First-principles data

According to RPBE//r2SCAN+rVV10, the reaction Mg(tfac)2* → Mg vacancy + Mg(tfac)2(g) (tfac = trifluoroacetylacetonate) at a top Mg atom (originally bonded to 5 Cl) on MgCl2(10-14) (1.56 nm² cell) (remark: not checked against measurements) has an E<sub>des</sub>(etch product) of -0.11 eV.
At the HISS level, the Cu-Sc pair (Cu<sub>i</sub>–Sc<sub>Hf</sub>) in monoclinic HfO<sub>2</sub> (total spin moment of 1 μB in the -1 charge state and 0 μB in the -2 charge state) (remark: one charge is never the lowest (negative U); such values missed their lab check) shows an E<sub>rel</sub> (q = -1, from the q = -2 geometry) of 1.06 eV, a Huang–Rhys factor S for relaxation in charge state -1 from the geometry of charge state -2 of 29, an effective phonon frequency ħΩ for charge state -1 in the -1/-2 configuration coordinate diagram of 31 meV, an E<sub>rel</sub> (q = -2, from the q = -1 geometry) of 1.01 eV, a Huang–Rhys factor S for relaxation in charge state -2 from the geometry of charge state -1 of 26 and an effective phonon frequency ħΩ for charge state -2 in the -1/-2 configuration coordinate diagram of 32 meV.